Computed values

## the gas-phase dissociative electron attachment e⁻ + ZrF4(thf) → ZrF3(thf) + F⁻, thf: tetrahydrofuran
PBE0-D3(BJ)//ωB97X-D3(BJ) results
remark: not checked against measurements
0 K thermochemical limit for the reaction: 3.39 eV

## breakdown of CH3NCH already adsorbed on Si/Ti-terminated Ti5Si3(0001) into CH3* and HCN*
rev-vdW-DF2 results
remark: this method missed its lab check; the program warned about an electronic state
activation energy (E_a) relative to the adsorbed reactant state: 1.11 eV

## gaseous Si(NH2)2, name: diamidosilicon
binary-encounter-Bethe (BEB) theory on Hartree-Fock orbitals with an ωB97M-V threshold results
remark: not checked against measurements
electron collisional ionisation rate coefficient in a Maxwellian plasma with kT_e = 2 eV: 4.4e-16 m³/s
electron collisional ionisation rate coefficient in a Maxwellian plasma with kT_e = 3 eV: 2.8e-15 m³/s
electron collisional ionisation rate coefficient in a Maxwellian plasma with kT_e = 5 eV: 1.5e-14 m³/s
electron collisional ionisation rate coefficient in a Maxwellian plasma with kT_e = 10 eV: 6.7e-14 m³/s

## OH-covered Rh(111), 1.01 nm² cell
rev-vdW-DF2 results
Φ at 11.9 adsorbates per nm²: 5.45 eV
Bader net charge per adsorbed species (mean) at 11.9/nm²: -0.39 e
Φ at 13.9 adsorbates per nm²: 5.66 eV
Bader net charge per adsorbed species (mean) at 13.9/nm²: -0.38 e
Φ at 15.9 adsorbates per nm²: 6.25 eV
Bader net charge per adsorbed species (mean) at 15.9/nm²: -0.30 e

## pristine ruthenium (0001) substrate, surface Ru atom (bonded to 9 Ru, and to 2 C and Mg of the adsorbate; 0.1 Å above the adsorbate-free surface's top heavy atom; one of 2 alike) beside intact adsorbed MgCp2, coverage 0.99 per nm²
r2SCAN ΔSCF on r2SCAN+rVV10 geometries results
remark: its lab check passed, but had no case like this; partly dissociated, with a bond stretched by over 18%
Fermi-referenced Ru 3d5/2 XPS binding energy calibrated to a single measured peak: 279.76 eV
ruthenium 3d5/2 core-electron binding energy shift (ΔCEBE) from the same level in the substrate: -0.23 eV
Ru 3d5/2 core-level shift excluding final-state screening, relative to the same line of the substrate: -0.19 eV
core-hole screening contribution to the Ru 3d5/2 BE shift relative to the substrate signal: -0.04 eV

## β-Si3N4, point defect Ga_Si, charge -1, no free-carrier scattering, averaged over directions
PBEsol (partly with r2SCAN force constants) + T-matrix and Boltzmann transport results
remark: the same calculation in r2SCAN missed its lab check on dopants that give free carriers; the defect's scattering is probably a little low; this method makes the pure crystal's conductivity far too high
lattice thermal conductivity at room temperature for a defect concentration of 1 × 10¹⁷ cm⁻³: 163 W/mK
lattice thermal conductivity (LTC) with 1 × 10^18 defects/cm^3 at room temperature: 160 W/mK
phonon thermal conductivity at room temperature and a defect density of 1 × 10¹⁹ cm⁻³: 138 W/mK
lattice contribution to the thermal conductivity at room temperature with 1 × 10²⁰ defects per cm³: 78.2 W/mK
k_L (300 K, defect conc. 1e21 cm⁻³): 31.6 W/mK

## freestanding (100)-oriented brookite (Pbca) TiO2 film 2 cation layers thick, indexed on a 9.2 × 5.4 × 5.1 Å cell, bare
one-shot HSE06 on r2SCAN+rVV10 orbitals and geometries results
remark: not checked against measurements; the film left that phase as it relaxed, and what it became depends on the search; the k-mesh can miss a band edge
ionisation energy I (mean of top and bottom faces): 9.37 eV

## isolated Ti atom on free-standing monolayer 1H-MoS2 containing a tilt grain boundary of misorientation angle 21.8° made of 5- and 7-membered rings with Mo-Mo homoelemental bonds, where it lands
r2SCAN+rVV10 results
remark: this method missed its lab check
distance from the sheet's mid-plane: 1.74 Å